Calculated properties

V12CrSi3 (Pmmm, No. 47); r²SCAN, with independent particles; film extinction coefficient at 193 nm: 2.32; thin-film refractive index (n) at λ = 193 nm: 1.39; thickness needed to block 193 nm light to OD 3: 47 nm
NiTaO4 (P2/c); r²SCAN with the gap of HSE06, with independent particles; film extinction coefficient at 193 nm: 1.19; thin-film refractive index (n) at λ = 193 nm: 2.37
Fe2Co2Al7 (I4/mmm, No. 139); r²SCAN, with independent particles; film extinction coefficient at 193 nm: 2.94; thin-film refractive index (n) at λ = 193 nm: 1.56
La4SnBi2 (I-42d, No. 122); r²SCAN+rVV10, with independent particles; film extinction coefficient at 193 nm: 2.28; thin-film refractive index (n) at λ = 193 nm: 1.09
HoPdGa2 (Cmcm, No. 63); r²SCAN, with independent particles; film extinction coefficient at 193 nm: 1.91; thin-film refractive index (n) at λ = 193 nm: 1.47
Ca2AgIn (Fm-3m, No. 225); r²SCAN, with independent particles; film extinction coefficient at 193 nm: 1.58; thin-film refractive index (n) at λ = 193 nm: 1.10; thickness needed to block 193 nm light to OD 3: 71 nm
Ba3InO (Pm-3m); r²SCAN, with independent particles; film extinction coefficient at 193 nm: 0.79; thin-film refractive index (n) at λ = 193 nm: 1.02
Pr6OsO12 (R-3, No. 148); r²SCAN with the gap of HSE06, with independent particles; film extinction coefficient at 193 nm: 0.25; thin-film refractive index (n) at λ = 193 nm: 2.44
CdSnGeAsP (P1); r²SCAN with the gap of HSE06, with independent particles; film extinction coefficient at 193 nm: 2.47; thin-film refractive index (n) at λ = 193 nm: 1.33
ErFeIr (Imma); r²SCAN, with independent particles; film extinction coefficient at 193 nm: 1.90; thin-film refractive index (n) at λ = 193 nm: 1.53; thickness needed to block 193 nm light to OD 3: 57 nm
LiY2Al2O5S2 (Immm, No. 71); r²SCAN, with independent particles; film extinction coefficient at 193 nm: 1.26; thin-film refractive index (n) at λ = 193 nm: 2.50; thickness needed to block 193 nm light to OD 3: 82 nm
Cu13Si2 (P-1); r²SCAN+rVV10, with independent particles; film extinction coefficient at 193 nm: 1.86; thin-film refractive index (n) at λ = 193 nm: 1.48
Y2Fe2Ni15 (R-3m, No. 166); r²SCAN, with independent particles; film extinction coefficient at 193 nm: 1.92; thin-film refractive index (n) at λ = 193 nm: 1.03
S-MgCuAl2; r²SCAN, with independent particles; film extinction coefficient at 193 nm: 1.95; thin-film refractive index (n) at λ = 193 nm: 0.52
In6ReO12 (R-3, No. 148); r²SCAN with the gap of HSE06, with independent particles; film extinction coefficient at 193 nm: 0.59; thin-film refractive index (n) at λ = 193 nm: 1.88
GdHIF (R-3m, No. 166); r²SCAN with the gap of HSE06, with independent particles; film extinction coefficient at 193 nm: 0.65; thin-film refractive index (n) at λ = 193 nm: 2.86
Y2RhSi2 (C2/m, No. 12); r²SCAN, with independent particles; film extinction coefficient at 193 nm: 1.92; thin-film refractive index (n) at λ = 193 nm: 1.82
tetragonal MgMn2O4; r²SCAN with the gap of HSE06, with independent particles; film extinction coefficient at 193 nm: 0.88; thin-film refractive index (n) at λ = 193 nm: 2.66
CuV2O6 (P-1, No. 2); r²SCAN+U with the gap of HSE06, with independent particles; film extinction coefficient at 193 nm: 1.17; thin-film refractive index (n) at λ = 193 nm: 2.31
AcIr2In2 (I4/mmm, No. 139); r²SCAN+rVV10, with independent particles; film extinction coefficient at 193 nm: 1.92; thin-film refractive index (n) at λ = 193 nm: 1.77
Hf2ZrO (Cc, No. 9); r²SCAN+rVV10, with independent particles; film extinction coefficient at 193 nm: 1.82; thin-film refractive index (n) at λ = 193 nm: 1.64; thickness needed to block 193 nm light to OD 3: 59 nm
ScPtZn (Cmcm, No. 63); r²SCAN, with independent particles; film extinction coefficient at 193 nm: 2.29; thin-film refractive index (n) at λ = 193 nm: 1.38; thickness needed to block 193 nm light to OD 3: 48 nm
SrGa2B2O7 (Cmcm, No. 63); r²SCAN with the gap of HSE06, with independent particles; film extinction coefficient at 193 nm: 0.07; thin-film refractive index (n) at λ = 193 nm: 1.99
La2Sc2Si2O (I4/mmm, No. 139); r²SCAN, with independent particles; film extinction coefficient at 193 nm: 2.16; thin-film refractive index (n) at λ = 193 nm: 1.65; thickness needed to block 193 nm light to OD 3: 50 nm
La2UTc2 (C2/c, No. 15); r²SCAN+rVV10, with independent particles; film extinction coefficient at 193 nm: 2.37; thin-film refractive index (n) at λ = 193 nm: 1.28; thickness needed to block 193 nm light to OD 3: 46 nm
Tb3CuO6 (P-1); r²SCAN+U with the gap of HSE06, with independent particles; film extinction coefficient at 193 nm: 0.20; thin-film refractive index (n) at λ = 193 nm: 1.82
Hf5VSi4 (P4/m, No. 83); r²SCAN, with independent particles; film extinction coefficient at 193 nm: 2.23; thin-film refractive index (n) at λ = 193 nm: 2.08; thickness needed to block 193 nm light to OD 3: 47 nm
MgTi2O4 (R3m, No. 160); r²SCAN, with independent particles; film extinction coefficient at 193 nm: 0.47; thin-film refractive index (n) at λ = 193 nm: 2.58; thickness needed to block 193 nm light to OD 3: 216 nm
Ca2PdGa7 (P-4m2); r²SCAN, with independent particles; film extinction coefficient at 193 nm: 2.19; thin-film refractive index (n) at λ = 193 nm: 0.84
CdAl4As4S (R3m, No. 160); r²SCAN with the gap of HSE06, with independent particles; film extinction coefficient at 193 nm: 2.60; thin-film refractive index (n) at λ = 193 nm: 1.92
nevskite (BiSe) (P-3m1, No. 164); r²SCAN+rVV10, with independent particles; film extinction coefficient at 193 nm: 1.35; thin-film refractive index (n) at λ = 193 nm: 0.85
IrP2 (P2_1/c, No. 14); r²SCAN+U+rVV10 with the gap of HSE06, with independent particles; film extinction coefficient at 193 nm: 2.75; thin-film refractive index (n) at λ = 193 nm: 2.40